| crystal | symmetry | method | result |
|---|---|---|---|
| AuAsO2 | #5 | r²SCAN+rVV10 | elastic tensor component C44 15.7 GPa; elastic tensor component C55 12.4 GPa; elastic tensor component C66 34.0 GPa; elastic tensor component C15 0.4 GPa; elastic tensor component C25 3.4 GPa; elastic tensor component C35 -0.3 GPa |
| cadmium diphosphide | #98 | r²SCAN | elastic tensor component C11 64.4 GPa; elastic tensor component C12 45.4 GPa; elastic tensor component C13 37.6 GPa; elastic tensor component C33 115 GPa; elastic tensor component C44 41.4 GPa; elastic tensor component C66 42.5 GPa |
| Ba2GeS4 | #62 | r²SCAN+rVV10 | elastic tensor component C44 5.4 GPa; elastic tensor component C55 12.0 GPa; elastic tensor component C66 21.7 GPa |
| CuAg2BaF8 | #82 | r²SCAN | elastic tensor component C11 115 GPa; elastic tensor component C12 48.9 GPa; elastic tensor component C13 44.0 GPa; elastic tensor component C33 71.1 GPa; elastic tensor component C44 6.8 GPa; elastic tensor component C66 8.9 GPa |
| VCdF6 | #2 | r²SCAN+U | elastic tensor component C45 -3.4 GPa; elastic tensor component C46 -4.1 GPa; elastic tensor component C56 -11.2 GPa |
| La6PN4 | #63 | r²SCAN | elastic tensor component C44 41.8 GPa; elastic tensor component C55 50.8 GPa; elastic tensor component C66 53.2 GPa |
| FeW4V5 | #123 | r²SCAN | elastic tensor component C11 380 GPa; elastic tensor component C12 161 GPa; elastic tensor component C13 145 GPa; elastic tensor component C33 383 GPa; elastic tensor component C44 66.2 GPa; elastic tensor component C66 63.3 GPa |
| V2SiO5 | #70 | r²SCAN+U | elastic tensor component C44 50.7 GPa; elastic tensor component C55 56.0 GPa; elastic tensor component C66 107 GPa |